{"formula": "bismuth oxychloride (BiOCl)", "sg": "P4/ncc, No. 130", "xc": "r²SCAN+rVV10", "magnetization M [μB per atom]": 0.00}
{"formula": "RbPd2P2", "sg": "Cmcm", "xc": "r²SCAN", "magnetization M [μB per atom]": 0.00}
{"formula": "NaPd3H4", "sg": "Pbam, No. 55", "xc": "r²SCAN", "magnetization M [μB per atom]": 0.00}
{"formula": "arsenic telluride (As2Te3)", "sg": "P2_1/c, No. 14", "xc": "r²SCAN+rVV10", "magnetization M [μB per atom]": 0.00}
{"formula": "RbFe3Te3", "sg": "P2_1/m, No. 11", "xc": "r²SCAN", "magnetization M [μB per atom]": 1.07}
{"formula": "Na2Ca2N", "sg": "R-3m, No. 166", "xc": "r²SCAN", "magnetization M [μB per atom]": 0.00}
{"formula": "BaSn2Sb2", "sg": "R-3m, No. 166", "xc": "r²SCAN", "magnetization M [μB per atom]": 0.00}
{"formula": "TlIn3Te5", "sg": "R32, No. 155", "xc": "r²SCAN+rVV10", "magnetization M [μB per atom]": 0.00}